Computed values

Formula	Symmetry	Case	Functional	Remark	Result
RuPt	P4/nmm	-	MACE-MPA-0 (machine-learned potential)	-	cell volume per atom 14.8 Å³ per atom
TaIrO4	I41md, tetragonal	-	r2SCAN	-	formation enthalpy -2.06 eV per atom
BiP3S2Te4	R3m, rhombohedral	-	HSE06+D3(BJ)	doubtful: the gap is so narrow that the bands may be inverted	average electron effective mass 0.08 m_0
NiCaC	P42/mmc, tetragonal	-	WC	-	theoretical energy band gap 0.00 eV
SnAlMn	I4mm, tetragonal	-	sX-LDA	-	theoretical minimum vertical band gap 1.690 eV
La2SrSe2F4	I4/mmm, tetragonal	-	PBEsol	-	lowest zone-centre optic mode frequency (negative when imaginary) 65.87 cm-1
HgCd2Mg2SeTe4	Cm, monoclinic	-2% biaxial strain in the (010) plane	PET-MAD-S 1.6+D3(BJ) (machine-learned potential)	-	cell volume per atom 32.0 Å³ per atom
Y2H2SeS3	Pm, monoclinic	+0.75% uniaxial strain along [010]	PET-OMat-S+D3(BJ) (machine-learned potential)	without LO-TO splitting	highest Γ-point phonon frequency 2577 cm-1
AlKSi	P-6m2, hexagonal	-	r2SCAN	-	formation enthalpy -0.10 eV per atom
Cu2AuMg	I4/mmm, tetragonal	-	TPSS	-	formation enthalpy -0.19 eV per atom
Zn2GeSiAs4	I-42m, tetragonal	-	PET-OMat-S (machine-learned potential)	-	cell volume per atom 22.9 Å³ per atom
hexagonal zirconium monoxide	-	-	HSE06	without LO-TO splitting	highest Γ-point phonon frequency 536 cm-1
CuCd2AlS4	I-4	on the lattice of CuHg2AlS4	PBEsol	without LO-TO splitting	highest Γ-point phonon frequency 423 cm-1
SnSiGe2	Fmm2, orthorhombic	-	r2SCAN	-	lattice constant a 4.132 Å; lattice constant b 9.914 Å; c-axis lattice parameter 10.29 Å; D_calc 4.604 g/cc; average nearest-neighbour interatomic distance 2.463 Å; minimum distance from Si to its nearest neighbors 2.428 Å
CuGeTe	Pmn21, orthorhombic	-	HSE06	-	formation enthalpy 0.11 eV per atom
Ga5AlN4As2	P3m1	on the lattice of Ga5AlN4P2	HISS	-	DOS within ~0.4 eV of E_F 0.050 states/eV per atom